Computed values

GaAs(110) surface without adsorbates, reaction AsH3(g) → AsH2* + H* (dissociative adsorption; AsH2 goes to the Ga atom and H to the Bi atom) at two bonded surface atoms (bare Ga and bare Bi), 1.35 nm² cell / r2SCAN+rVV10 / net Bader charge of the reacting Bi atom at the saddle point -0.05 e / net Bader charge of the reacting Ga atom at the saddle point 0.67 e / net Bader charge of the reacting As atom at the saddle point 0.40 e / net Bader charge of the reacting H atom at the saddle point -0.24 e